- monoclinic Ni2Te3O8 (001) surface (space group C2/c), outermost layer O, subsurface Te: r²SCAN+U E_CBM − ESS (lowest unoccupied surface state) 0.42 eV, mean in-plane tensile surface stress 0.2 N/m
- Ba2MnO3 (space group C2/c), (10-1) surface, ending in BaMn over BaO2: r²SCAN+U E_CBM − ESS (lowest unoccupied surface state) 0.80 eV, mean in-plane tensile surface stress 0.8 N/m
- monoclinic Sr5Si2N6 (11-1) surface (space group C2/c), outermost layer Sr, subsurface N: DFT-r2SCAN E_CBM − ESS (lowest unoccupied surface state) 0.93 eV, mean in-plane tensile surface stress 0.9 N/m
- LiSrN (space group P42/mmc), (100) surface, ending in half a plane of Li2N over Sr2N: DFT-r2SCAN E_CBM − ESS (lowest unoccupied surface state) 0.47 eV, mean in-plane tensile surface stress 1.4 N/m
- cubic tripotassium antimonide (100) surface, outermost layer a half-occupied layer of K, subsurface KSb: r²SCAN+rVV10 E_CBM − ESS (lowest unoccupied surface state) 0.95 eV, mean in-plane tensile surface stress 0.3 N/m
- DyAgSe2 (space group P212121), (011) surface, ending in Ag over Se: DFT-r2SCAN (remark: 4f levels left out) E_CBM − ESS (lowest unoccupied surface state) 0.17 eV, mean in-plane tensile surface stress -0.3 N/m
- rhombohedral Ba3LaInO6 (11-20) surface (space group R-3c), outermost layer 2 Ba, subsurface 2 O: DFT-r2SCAN E_CBM − ESS (lowest unoccupied surface state) 0.56 eV, mean in-plane tensile surface stress 0.4 N/m
- alpha-cupric pyrophosphate (110) surface, outermost layer 3 O, subsurface Cu: DFT-r2SCAN E_CBM − ESS (lowest unoccupied surface state) 0.67 eV, mean in-plane tensile surface stress 2.2 N/m